Calculated properties

compound & space group & system & functional & remark & mean atomic volume [Å^3/atom] \\
\hline
Pt-Cd compound Pt₂Cd₃ & P3̄m1 & - & PBEsol & - & 19.4 \\
V-Zn-Cu compound V₃ZnCu & I4mm & - & MS-B86bl & - & 13.1 \\
ZrCuSn & P63mc & +1% biaxial strain in the (0001) plane & HSE06 & - & 19.0 \\
Sn₃GeS₂Se₆ & P3m1 & +2.4% [11̄00] uniaxial strain & rVV10 & - & 25.3 \\
HfVPd₂Si₄ (hafnium vanadium palladium silicide) & P4/mmm & - & LDA & - & 13.9 \\
Sn₅S₂Se₃ & I4/mmm & - & CAM-B3LYP+SOC & doubtful: it relaxed to a cell whose proportions differ from the given one's by over 8% & 29.8 \\
CaSc2ZrO6 & R3 & - & MACE-MPA-0 (machine-learned potential) & - & 12.9 \\
MoTiSiGe₃ & C2 & - & GAM & - & 14.2 \\